DFT results

- Bi2 Sb1 Sc1 Se2 Te4, two-dimensional (2D) nanosheet: DFT (PBE) (remark: doubtful) electron affinity 4.54 eV
- NiO₂ (nickel dioxide), two-dimensional (2D) nanosheet, in-plane εxx = εyy = +1.5%: WC electron affinity 6.91 eV
- BaSb2Te4, sheet: HSE06 hybrid DFT electron affinity 4.35 eV
- H2 O2 Zn1, two-dimensional (2D) nanosheet: DFT (PBE) electron affinity 1.55 eV
- AlSe, sheet: r2SCAN meta-GGA electron affinity 3.39 eV
- ordered Sn₀.₅Ge₀.₅Se, two-dimensional (2D) nanosheet, in-plane εxx = εyy = +2.4%: LAK (remark: doubtful) electron affinity 3.49 eV
- CuInSe2, sheet, on the lattice of CuInTe2: DFT (PBEsol) electron affinity 4.74 eV
- ordered Mg₀.₅Cd₀.₅Cl₂, two-dimensional (2D) nanosheet: TPSS electron affinity 3.59 eV
- GeSe (germanium monoselenide), two-dimensional (2D) nanosheet: DFT (PBE) electron affinity 3.39 eV
- SnS₂ (tin(IV) sulfide), two-dimensional (2D) nanosheet: r2SCAN+SOC electron affinity 5.15 eV
- AuBr (gold monobromide), two-dimensional (2D) nanosheet: vdW-DF electron affinity 5.69 eV
- Hf2Se3Te, sheet, +1.6% biaxial strain in its plane: DFT (PBEsol) electron affinity 4.95 eV